DFT results

[PBEsol + transition-state theory with r2SCAN vibrations] CuAl2 (space group I4/mcm), stoichiometric crystal (remark: the same calculation in r2SCAN missed its lab check on diffusion in compounds; a lower path may exist): Arrhenius activation energy at 300 °C of the net-transport (not tracer) diffusivity of Cu (in the basal plane) = 2.26 eV, log10 of the net-transport (not tracer) diffusivity of Cu in cm²/s at 100 °C (in the basal plane) = -30.4, log10 of the net-transport (not tracer) diffusivity of Cu in cm²/s at 300 °C (in the basal plane) = -19.8, log10 of the net-transport (not tracer) diffusivity of Cu in cm²/s at 400 °C (in the basal plane) = -16.8
[r2SCAN + transition-state theory with r2SCAN vibrations] CuAl (space group C2/m), 0.2 at.% excess Al, cell with β = 125° (remark: this method missed its lab check on diffusion in compounds; leaves out a mechanism that could be faster; a lower path may exist): Arrhenius activation energy at 300 °C of the net-transport (not tracer) diffusivity of Cu (along c) = 1.60 eV, log10 of the net-transport (not tracer) diffusivity of Cu in cm²/s at 100 °C (along c) = -24.4, log10 of the net-transport (not tracer) diffusivity of Cu in cm²/s at 300 °C (along c) = -16.8, log10 of the net-transport (not tracer) diffusivity of Cu in cm²/s at 400 °C (along c) = -14.7, prefactor of the net-transport (not tracer) diffusivity of Cu (along c) = 0.002 cm²/s, activation volume of the net-transport (not tracer) diffusivity of Cu (along c) = 0.60 atomic volumes